We ran HSE06 hybrid DFT on CoZrLiGe [F-43m, cubic] and found that its computed band gap is 1.72 eV.
We ran r²SCAN+rVV10 on U2H2BrCl3 [P3m1, trigonal] and found that its 6d-projected electron count per U site in the occupied bands is 1.7, its occupied U 6d band centre relative to the VBM is -5.20 eV, its 5f-projected electron count per U site in the occupied bands is 3.2, its occupied U 5f band centre relative to the VBM is -0.36 eV, its 1s-projected electron count per H site in the occupied bands is 1.1 and its occupied H 1s band centre relative to the VBM is -4.52 eV.